{"compound": "RbLiRhF₆(112̄0) slab", "space_group": "P312", "system": "5.3 Å film", "method": "r2SCAN+rVV10", "magnetic moment per atom [μB/atom]": 0.1}
{"compound": "BaCoAuP", "space_group": "P4/nmm", "system": "(100) surface, 5.7 Å film", "method": "r2SCAN", "remark": "doubtful", "E_vac − EF [eV]": 3.4}